First-principles data

Ru(cyclo-CCHCHCHCH)(C$_{2}$H$_{5}$)(CO)$_{2}$(ads) on Ru(0001); rev-vdW-DF2 (remark: a ligand is bound by another atom than usual); q$_{ads}$ (Bader): -0.91 e; work function change upon adsorption at one adsorbate per 1.59 nm²: -0.62 eV; highest adsorbate normal-mode frequency (harmonic approximation): 3107 1/cm